Computed values

| Compound | Space group | Case | Method | Remark | Result |
|---|---|---|---|---|---|
| near-interface V_Si in a SiO2/Si0.75Ge0.25(110) stack (Si0.75Ge0.25 strained to Si) | - | distance into Si0.75Ge0.25 from interface 2: 2.6 Å, first coordination shell of 2 Ge and 2 Si | TASK | one site in one model; includes a wider rearrangement of the stack; the same calculation in HSE06 missed its lab check | trap energy ET − EV for the 0/-1 transition, with respect to the Si0.75Ge0.25 valence band 0.20 eV |
| initially adsorbate-free Al(111) slab with O added at an areal density of 1.2 nm⁻² | - | recoil ejection of Al from the surface, kick along the outward normal to Al, 9 Al-Al and 1 Al-O bonds to the surface, 0.76 Å below the highest atom, 0.83 nm² cell at 0 K, one trajectory at 5.224 eV recoil | r²SCAN molecular dynamics | - | vertical rise Δz of Al at 75.3 fs 3.54 angstrom; vertical rise Δz of Al at 93.3 fs 4.01 angstrom; vertical rise Δz of Al at 120.3 fs 4.55 angstrom; vertical rise Δz of Al at 150.3 fs 5.03 angstrom |
| single Zr atom on freestanding 1T-TiS2 monolayer with one S vacancy in the top S layer | - | - | rev-vdW-DF2 on r²SCAN+rVV10 geometries | the same calculation in r2SCAN+rVV10 missed its lab check; the atom pulls one of the sheet's from its place | penetration transition-state energy vs. free atom -5.54 eV; energy of the penetration transition state referenced to the adatom on the pristine sheet 1.36 eV |
| zinc-blende GaAs | - | vacancy–Ga defect pair (V_As–Ga_As), μ_tot(q = -2) = 1 μB, μ_tot(q = -3) = 0 μB, q = -2 in a metastable atomic configuration | DD-r²SCAN | one charge is never the lowest (negative U); the same atoms are lower as another defect; the carrier moves to other atoms on the way, and a lower barrier may exist; such barriers missed their lab check, and real ones can be far lower | Marcus activation energy for hole capture by the defect in charge state -3 0.88 eV |
| amorphous-phase Ta2O5 | - | reaction Ta-O + HCl → Ta-Cl + H-O of one molecule with one Ta-O bond, single 2.01 Å bond picked for low TS energy, attacked Ta 5-fold coordinated by O, leaving O 3-fold coordinated by Ta with its other bonds at 100° and 141° to this one | transition-state theory on r²SCAN+rVV10 | not checked against measurements; a learned potential made the glass; the search is unsure in glasses with a metal; the attacked bond doesn't fully break; no tunnelling or back reaction | log10 of the first-order rate constant in s⁻¹ at 400 °C for a molecule adjacent to the bond 10.8; decadic logarithm of the rate in s⁻¹, normalised per bond, with the dissolved molecules in equilibrium with 1 bar of gas at 400 °C 2.7; log10 of the first-order rate constant in s⁻¹ at 900 °C for a molecule adjacent to the bond 11.5; decadic logarithm of the rate in s⁻¹, normalised per bond, with the dissolved molecules in equilibrium with 1 bar of gas at 900 °C 3.9 |
| a-In-Zn-O (cation ratio In:Zn = 1:5) | - | In atom (bonded to 5 O; 2.67 Å from the defect) at interstitial H (charge +1; as a hydroxyl; nearest metals Zn at 2.4 Å, Zn at 2.4 Å, Zn at 2.5 Å, Zn at 2.6 Å and Zn at 2.7 Å) | LAK on r²SCAN geometries | such values missed their lab check, which had only other elements; a learned potential made the glass; includes a lasting rearrangement of the glass | ¹¹⁵In C_Q 186 MHz |
| the reaction Mo(PF3)2* → Mo(PF3)* + PF3* on Mo/N-terminated β-Mo2N(001) | - | - | RPBE//rev-vdW-DF2 | the barrier may be far too high, as the path may not begin at the reactant's lowest pose; no saddle, as the path falls straight to the products | proposed-path barrier height above the adsorbed initial state 0.59 eV |
| zinc-blende InP | - | Cr substitutional on In (Cr_In), charge state 0, 3 unpaired spins, defect concentration 1e20 cm⁻³ | r²SCAN + T-matrix and Boltzmann transport | this method missed its lab check; leaves out scattering by the defect's spin or reorientation; rough, as its electronic state depends on the k-points | mean phonon-defect scattering rate at 0.5 THz (force-constant perturbation only) 12 ns⁻¹; mean phonon-defect scattering rate at 1 THz (force-constant perturbation only) 220 ns⁻¹; mean phonon-defect scattering rate at 1.5 THz (force-constant perturbation only) 55 ns⁻¹; mean phonon-defect scattering rate at 2 THz (force-constant perturbation only) 42 ns⁻¹; mean phonon-defect scattering rate at 3 THz (force-constant perturbation only) 19 ns⁻¹ |
| Si | Fd-3m | Se dopant on the Si lattice site at the Shockley partial with 90° between its line and Burgers vector, Burgers vector 1/6⟨112⟩, line along ⟨110⟩, glide plane (111), core structure: glide set, with the double-period reconstruction, one defect per 15.4 Å of line | DFT-r2SCAN | this method missed its lab check | binding energy to the dislocation (positive = attractive) at a Fermi level 0.07 eV above the VBM 0.51 eV; binding energy to the dislocation (positive = attractive) at a Fermi level 0.59 eV above the VBM 1.04 eV |
| hydroxylated bixbyite Y2O3(111) (3.1 bridging OH/nm²) after adsorption of 3.1 HCl/nm² | - | removal of one surface atom as YCl3(g), A = 1.94 nm² per surface cell | HSE06//r²SCAN+rVV10 | not checked against measurements; a rebuilt layer, which a real surface needn't reach; an upper bound | energy of removal at the most favourable site found, using surface ligands where any are needed 6.88 eV |
| gas-phase dissociative ionization e⁻ + Se(NEt2)(OH) → Se(OH)⁺ + NEt2 + 2 e⁻ | - | - | ωB97M-V//ωB97X-D3(BJ) | not checked against measurements | thermochemical reaction threshold ΔE(0 K) 11.31 eV |
| a-In-Ga-O (cation ratio In:Ga = 2:1) | - | O atom (neighbours In at 2.03 Å (which has 5 O), Ga at 2.08 Å (5 O), In at 2.26 Å (6 O), In at 2.33 Å (6 O); 2.65 Å from the defect) at an O vacancy holding one H (charge -1; as H on metal; the missing O was bonded to 2 In and 1 Ga; nearest metals Ga at 1.8 Å, In at 2.0 Å, In at 2.4 Å, In at 3.4 Å and In at 3.5 Å) | HSE06 ΔSCF on r²SCAN geometries | not checked against measurements; a learned potential made the glass; it may ionize in a larger cell; metals trap two of the electrons, and in HSE06 such forms are almost never as stable as charge +1; includes a lasting rearrangement of the glass; without the cell's charged background, about 0.2 eV higher per unit of positive charge | O 1s BE shift vs. mean O BE of the defect-free film -0.22 eV |
| the gas-phase oxidative addition IrH(CO)3 + CH3OH → IrH2(CH3O)(CO)3 | - | - | ωB97X-D3(BJ) | - | entropy of activation at 298 K with respect to the free reactants (singlet channel, 1 bar standard state) -166.4 J/(mol K); zero-point energy correction to the activation enthalpy from separated reactants (singlet pathway) -5.3 kJ mol⁻¹ |
| clean Au(111) | - | ordered monolayer of the alkyne C6H10 (R-C≡CH → RCC* + ½ H2, R = butyl), coverage 4.58 molecules nm⁻², 1 per surface cell | BEEF-vdW on rev-vdW-DF2 geometries | not checked against measurements; without the herringbone reconstruction | reaction energy per molecule relative to the uncoated surface and gas-phase molecules (negative = favorable) 0.44 eV; work function Φ of the uncoated substrate 5.34 eV |
| layered hexagonal (held flat) GaN with Gd on 33.3% of the cation sites | - | clamped to the wurtzite phase's (0001) plane at +2% biaxial strain, one quasi-random Ga32Gd16N48 cell | DFT-r2SCAN | the same calculation in HSE06 missed its lab check; 4f levels left out | calculated VBM–CBM gap (counting any defect levels) 1.5 eV |
| SiH2I2 on a free-standing WS2 monolayer | - | undissociated, 0.72 molecules/nm² | rev-vdW-DF2//r²SCAN+rVV10 | not checked against measurements | adsorption energy E_ads (negative = exothermic) -0.43 eV |
| Al1 Ru1 | Pm-3m | one I atom captured by the Ru monovacancy, I with 7 Ru and 7 Al neighbors, one Al leaving its site to form the antisite Al_Ru | DFT-r2SCAN | - | d_min(I-Ru) 2.50 angstrom; d_min(I-Al) 2.86 angstrom; d(I–V_Al) with the vacancy at the nearest ideal Al site 0.10 angstrom |
| SiH3SiHSiH3 adsorbed on the CH3-precovered, Si-terminated C54-TiSi2(111) surface (10.3 CH3/nm²) | - | lateral cell area: 1.36 nm² | RPBE//rev-vdW-DF2 | the same calculation in rev-vdW-DF2 missed its lab check on clean surfaces; the surface itself rearranges; the layer has a lower arrangement that the search missed; may include a further rebuilding of the surface; it binds differently on the clean surface | adsorption energy difference from the bare surface (positive if weaker) 1.56 eV |
| C1 W1 | P-6m2 | solute In atoms, chemical potentials bounded by the elemental phases or spontaneous vacancy formation, competing compounds not considered | PBEsol on r²SCAN geometries | the same calculation in r2SCAN missed its lab check | equilibrium activation energy Q for diffusion via W vacancies in the W-rich limit, measured from its lowest-energy site 10.12 eV; activation energy for W-vacancy-mediated diffusion at equilibrium under C-rich conditions, referenced to the most stable site 9.63 eV |
| Nb(110) with one top-layer Nb atom replaced by Rh | - | - | BEEF-vdW on rescaled rev-vdW-DF2 geometries | the same calculation in rev-vdW-DF2 missed its lab check on pure metals | E_f(Rh_Nb) with respect to solid Rh and Nb -1.25 eV; solute segregation energy (zero at the corresponding site 4.6 Å deep, negative where this site is more stable) 0.06 eV |
| pristine anatase TiO2(101) | - | I atom (in H2ISi; bonded to Si, and to Ti of the surface) of reacted SiH2I2 (split into H2ISi (on O and Ti) and I (on Ti)), coverage = 0.86/nm2 | r²SCAN+rVV10 | other products may be lower | bonded I–Si distance 2.48 angstrom; iodine–titanium bond distance to the surface 3.22 angstrom; height above the topmost non-hydrogen atom of the adsorbate-free surface 2.2 angstrom |
| alpha-quartz SiO2 | P3221 | Al on Si's site next to interstitial Li, charge -1, spin 1/2, about C1 symmetry, nucleus: O with 2 Si at 1.66 to 1.73 Å and 1 Li at 1.83 Å, 1.73 Å from the atom with the most spin | r²SCAN on HSE06 geometries | this charge is never the stable one; the sign means little, as η is near 1 | eQV_zz/h at the ¹⁷O nucleus 2.88 MHz |
| gaseous RhCp(CO)(PMe3) | - | name: carbonyl(cyclopentadienyl)(trimethylphosphine)rhodium | binary-encounter-Bethe (BEB) theory on G0W0 levels//ωB97X-D3(BJ) | not checked against measurements | σ_max (total electron-impact ionization) 36.7 Å²; electron ionization (EI) cross-section peak energy 72 eV |
| [Zr(C9H6NO)(OH)(H2O)4]2+ cation in aqueous media | - | distorted pentagonal bipyramidal, singlet, ligand bound by 1 phenolic O and 1 ring N; ligand, in any protonation state: 8-hydroxyquinolinate | ωB97M-V/SMD//B3LYP-D4 with no outer waters | - | intrinsic atomic orbital (IAO) charge of the Zr atom 1.75 e; intrinsic atomic orbital charge on the 8-hydroxyquinolinate ligand -0.27 e; hydroxide ligand IAO charge -0.32 e; mean IAO partial charge on the H₂O ligands 0.21 e; IAO partial charge of the most positively charged hydrogen atom 0.448 e |